Calculated properties

r²SCAN+rVV10 predicts that an anatase TiO2 supercell of 12 formula units with 4 Mg and 8 Ta substituting for Ti (lowest-energy configuration in the search, zero-stress geometry, symmetry P-1, a ≤ b along the parent anatase axes) (remark: this method missed its lab check) has a proportion of the ionic dielectric response along c arising from the soft phonon of 0.44.
r²SCAN+rVV10 gives perovskite BaTiO3 with 2 Y substituting for Ti and 1 O vacancy per 8 formula units (lowest-energy config. found, stress = 0, SG P1, pseudocubic a ≤ b ≤ c) (remark: this method missed its lab check) a proportion of the ionic dielectric response along c arising from the soft phonon of 0.11.